DFT results

| crystal | symmetry | system | method | remark | result |
|---|---|---|---|---|---|
| a-SiO₂ surface at a coverage of 4.1 OH/nm² | - | band of the Si-O stretch of O bonded to Hf and Si (mixed with the symmetric Hf-O stretch of O bonded to Hf and Si; motion of the slab's own bonds; the highest in wavenumber of 3 such; one mode per cell) at the reacting site after the step O-H* + (O)2HfCl2* → (O)3HfCl* + HCl (earlier: HfCl4 binds at O-H and loses Cl as HCl, then the grafted group loses Cl as HCl to another O-H), 1.5 nm² cell | GGA-PBEsol | not checked against measurements; one small patch, and a learned potential made the glass; the product may have lower forms; rough, from few k-points | integrated IR absorption intensity per cell, summed over both in-plane polarisations 100 km/mol |
| H at the coincidence interface of Ru(0001) with N-terminated wurtzite AlN(000-1) | - | one solute atom per 0.76 nm², matched at 4:3 surface cells, rotated by 30°, AlN strained by 0.5% and 0.5% | r2SCAN meta-GGA | not checked against measurements; an idealized interface, with no sites tried inside the AlN | solute binding energy at the most stable site relative to an interstitial site in bulk Ru, negative if bound -0.07 eV |
| α-aluminum oxide | R3̄c | substitutional Ag on the Al site (Ag_Al) | DD-RSH-CAM | - | PL band width W(300 K) for electron capture by the -1 state 0.86 eV |
| hydroxylated monoclinic HfO2(-111), with 2.3 terminal OH and 2.3 bridging OH per nm² | - | N atom (bonded to H, C and Si, and to Hf of the surface; one of 2 alike) of intact adsorbed SiH2(NHtBu)2, coverage 0.76 per nm² | PBEsol ΔSCF on r2SCAN+rVV10 geometries | not checked against measurements | core-level N 1s binding-energy shift (relative to N bonded to H, C and Si in gaseous SiH2(NHtBu)2) -0.86 eV |
| CHNH on the γ-TiAl(110) surface terminated by Al | - | - | rev-vdW-DF2 | this method missed its lab check | formation energy w.r.t. CH₄(g) + NH₃(g) + H₂(g) 0.92 eV |
| wurtzite AlN with 25% Gd on the cation sublattice | - | stress-free, one quasi-random Al36Gd12N48 cell, single domain | HSE06 hybrid DFT | not checked against measurements | elastic modulus C11 278 GPa; elastic modulus C12 127 GPa; elastic modulus C13 115 GPa; elastic modulus C33 269 GPa; elastic modulus C44 82 GPa |
| Cu₂LiGe | Fm3̄m | - | r2SCAN meta-GGA | not checked against measurements | (ħω_p)² 59.4 eV² |
| an O vacancy near the interface of SiO2 on the polar faces of GaN | - | 3.6 Å into the amorphous SiO2 from interface 1, the Ga face, (0001), of GaN against SiO2, at a site bonded to 2 Si | HSE06 hybrid DFT | one site in one model; a metastable level; a nearby site is lower; a lower state of another sort isn't counted; this method missed its lab check | thermodynamic charge transition level ε(+1/0) referenced to the GaN valence band maximum 2.16 eV; trap depth below the GaN conduction band edge, +1/0 transition 1.06 eV; trap energy E_T − E_V for the +1/0 transition, with respect to the a-SiO₂ valence band 3.21 eV; (+1/0) charge transition level below the CBM of amorphous SiO₂ 4.26 eV |
| cyclic adsorbate cyclo[C(CHCH₂)CHCHCHCH] on a Ru(0001) slab | - | - | optB88-vdW//rev-vdW-DF2 | the same calculation in rev-vdW-DF2 missed its lab check | formation energy (reference species: CH₄(g), H₂(g)) 4.94 eV |
| aqueous complex formation ([Zn(H₂O)₆]^2+ + C₇H₅N₂^- = [Zn(C₇H₆N₂)(OH)(H₂O)₂]^+ + 3 H₂O) | - | ligand, in any protonation state: benzimidazole | PBE0-D3(BJ)/SMD//B3LYP-D4 with 12 explicit outer waters | the same calculation in ωB97M-V/SMD missed its lab check; the method's mean absolute error on like measurements is 2.2 log units | log K for binding at 25 °C 12.9 |
| polar o-Hf₀.₅Zr₀.₅O₂ with 3.12% of the cations replaced by Ba and 1.56% of the O sites left vacant as compensation | - | (111) film at -3% biaxial strain, one quasi-random Zr16Hf15BaO63 cell, single domain, axis 1 the long one and 3 along the polarization as counted from fluorite | r2SCAN+rVV10 | - | clamped-ion piezoelectric coefficient e33 0.59 C/m2; internal-strain term of e33 -3.21 C/m2; elastic stiffness coefficient C33, clamped-ion contribution 455 GPa |
| HfB2 | P6/mmm | Ru migration by the vacancy mechanism, on Hf's site, paired with a vacancy of Hf | HSE06 on r2SCAN geometries | not checked against measurements; a lower path may be missing; a hybrid on so coarse a k-mesh is unreliable in a metal; activation energies built on it missed their lab check | migration barrier within the (001) plane 5.66 eV |
| an O vacancy near the interface of amorphous SiO2 on amorphous InGaZnO4 (model 2) | - | 0.5 Å into the amorphous InGaZnO4 from interface 1 | TASK | one site in one model; shallow levels aren't counted; includes a wider rearrangement of the stack; a lower structure may be missing | q(E_F = E_VBM), a-InGaZnO₄ 2 e; stable charge state at the CBM of amorphous InGaZnO₄ 0.00 e |
| beta-silicon nitride | - | substitutional Pt on the Si site (Pt_Si), charge -4, Pt relaxed off the site, no free-carrier scattering, 1e20 defects/cm³, 300 K, relaxation-time approximation | r2SCAN + T-matrix and Boltzmann transport | this method missed its lab check on dopants that give free carriers; the defect's scattering is probably a little low; this method makes the pure crystal's conductivity far too high | phonon frequency at 50% cumulative lattice thermal conductivity 4.7 THz; phonon mean free path at 50% cumulative thermal conductivity 44 nm |
| Ti(OiPr)4 adsorbed on bare bixbyite Y2O3(111) | - | coverage 0.52 per nm², intact | RPBE-D3//r2SCAN+rVV10 | not checked against measurements | adsorption energy, defined as E(adsorbate/surface) − E(surface) − E(free adsorbate) -3.02 eV |
| GeH₄ on unpassivated MgO(100) | - | coverage 0.71 per nm², intact | r2SCAN+rVV10 | - | Q_Bader(adsorbate), net -0.03 e; vacuum level shift upon adsorption -0.03 eV |
| O atom elimination from TeOF₄ upon gas-phase electron capture to leave the TeF₄⁻ anion | - | - | CCSD(T)//ωB97X-D3(BJ) | not checked against measurements | 0 K thermochemical threshold energy 0.11 eV |
| BN | F-43m | Y on B's site | DD-RSH-CAM | not converged with the cell's size | (1+/0) charge transition level above the VBM 0.72 eV; (1+/0) charge transition level below the CBM 5.82 eV |
| gas-phase dissociation Ru(allyl)I(CO)3⁻ (rearranged) → RuI(CO)3 + allyl⁻ | - | - | ωB97M-V//ωB97X-D3(BJ) | not checked against measurements | energy of dissociation at 0 K 3.19 eV |
| amorphous SiOCN with 11% H (modelled as Si40O40N18C10H14) | - | reaction Si-C + H2O → Si-OH + H-C of one molecule with one Si-C bond, at one 1.86 Å bond picked as typical, with the attacked Si bonded to 2 O, 1 N and 1 C, and the leaving C to 2 H and 2 Si at angles of 109°, 110° and 112° to the bond | PBE0-D3(BJ) on r2SCAN+rVV10 geometries | not checked against measurements; the glass is a bond-switching model | pre-reactive complex energy relative to the separated reactants (free molecule and empty glass) -0.74 eV |
| the reaction CHOH* → HCO* + H* on Si-terminated Mo3Si(110) | - | - | r2SCAN+rVV10//rev-vdW-DF2 | the same calculation in rev-vdW-DF2 missed its lab check | activation barrier relative to the adsorbed reactant 0.74 eV |
| Si3Ge (P-4m2) with As on 3.12% of the Ge sites (3.8×10²⁰ cm⁻³) | - | ordered alloy, periodic array of neutral dopants, at the undoped r2SCAN lattice, no spin-orbit coupling | LAK on r2SCAN geometries | the same calculation in HSE06 missed its lab check | m*_opt ∥ c (undoped host, rigid bands, same n) 0.368 m_e; free-carrier optical mass for light polarized perpendicular to c (rigid-band host, equal electron concentration) 0.487 m_e |
| bare (101)-oriented anatase TiO₂ substrate | - | ordered monolayer of the phosphonic acid C4H11O3P (R-PO(OH)2 → RPO3H* + H*, R = butyl, H* on a surface anion) | r2SCAN+rVV10 on rev-vdW-DF2 geometries | not checked against measurements; a small difference, which magnifies errors | incremental reaction energy per added molecule (2.58 → 3.45 nm⁻², negative if exothermic) -2.1 eV |
| amorphous In-Ga-Zn oxide (In:Ga:Zn = 1:4:1) | - | O atom (neighbours Ga at 1.87 Å (which has 4 O), Ga at 1.87 Å (4 O), Ga at 2.00 Å (4 O); 4.96 Å from the defect) at an O vacancy holding one H (charge 0; as H on metal; the missing O was bonded to 1 In, 2 Ga and 1 Zn; nearest metals Ga at 1.8 Å, Zn at 2.1 Å, In at 2.3 Å, Ga at 2.5 Å and Ga at 3.5 Å) | HSE06 on r2SCAN geometries | not checked against measurements; a learned potential made the glass; it may ionize in a larger cell; this form is never the stable one in HSE06 | Fermi contact coupling A_iso of ¹⁷O -140 MHz; oxygen-17 principal hyperfine parameter A of smallest magnitude -132 MHz; intermediate-magnitude principal value of the ¹⁷O hyperfine tensor -133 MHz; principal ¹⁷O hyperfine coupling constant of largest magnitude -154 MHz |
| amorphous In-Ga-Zn-O (In:Ga:Zn = 3:1:1) | - | O atom (bonded to 2 In and 1 Ga; 3.48 Å from the defect) at an O vacancy (charge 0; the missing O was bonded to 2 In and 1 Zn; nearest metals In at 1.3 Å, In at 2.2 Å, Zn at 2.8 Å, Ga at 3.2 Å and In at 3.5 Å) | r2SCAN meta-GGA | such values missed their lab check; a learned potential made the glass; includes a lasting rearrangement of the glass | nuclear quadrupole coupling constant C_Q of ¹⁷O 4.52 MHz; asymmetry η_Q of the quadrupole coupling tensor 0.67 |
| dissociation of adsorbed CH₃C(CH)OH into adsorbed CH₃C(CH)O and H on Ir(211) | - | - | harmonic transition-state theory on RPBE//rev-vdW-DF2 | the barrier may be too low, as DFT didn't follow the whole path | log10 of the forward rate constant in s⁻¹ at 200 °C 9.7; log10 of the forward rate constant in s⁻¹ at 300 °C 10.4; log10 of the forward rate constant in s⁻¹ at 400 °C 10.8; log10 k_b (s⁻¹ per site, unit coverages) at 300 °C 4.6 |
| Al(CH3CH(CH2)CH3)2(iPr-amd) adsorbed on Al/Co-terminated CoAl(110) | - | iPr-amd: N,N'-diisopropylacetamidinate | rev-vdW-DF2 | - | d(Al_ads–Co_surf), shortest 2.45 Å; shortest bond from adsorbate Al to surface Al 2.75 Å; d(C_ads–Co_surf), shortest 2.12 Å; d(H_ads–Co_surf), shortest 1.72 Å; d(N_ads–Al_surf), shortest 2.02 Å; d(N_ads–Co_surf), shortest 2.20 Å |
| the gas-phase dissociative ionization e⁻ + In(O)Me → InO⁺ (as loosely held pieces) + CH3 + 2 e⁻ | - | - | r2SCAN-D4//ωB97X-D3(BJ) | not checked against measurements | 0 K thermochemical threshold energy 11.28 eV |
| Si2N2O | Cmc21 | Al on Si's site next to a vacancy of O, charge 0, spin 1/2, about C1 symmetry, nucleus: Al with 3 N at 1.79 to 1.80 Å, part of the defect, 3.14 Å from the atom with the most spin | HSE06 hybrid DFT | this charge is never the stable one | ²⁷Al quadrupolar coupling constant 21.2 MHz; asymmetry of the EFG tensor 0.15; integrated spin magnetization in the atom's Voronoi volume 0.202 electrons; spin-up minus spin-down s occupation in the atom's PAW sphere 0.008 electrons; p-projected spin magnetization within the atom's PAW sphere 0.025 electrons; integrated d spin density inside the atomic PAW sphere 0.009 electrons |
| Ni at the Σ5 (210)[001] symmetric tilt grain boundary in fcc Rh | - | 1.24 solute atoms per nm² | GGA-PBEsol | the same calculation in r2SCAN missed its lab check | ΔE_seg of the lowest-energy segregation site vs. the most stable bulk Rh site (negative = favourable) -0.25 eV |
| CH₃C(CH₂)CH₃* → CH₃C(CH)CH₃* + H* on the Mo/N-terminated β-Mo₂N(001) surface | - | - | rev-vdW-DF2 | not checked against measurements | ΔE_r (each adsorbed species calculated separately) -0.05 eV |
| aluminum | Fm3̄m | substitutional-interstitial Mo-N pair (Mo on the Al site), 108-site supercell | r2SCAN meta-GGA | not checked against measurements; the interaction reaches far, so further shells and periodic images may matter; may not be converged with the k-mesh | E_bind for the most energetically favourable geometry found (positive if bound) 0.112 eV |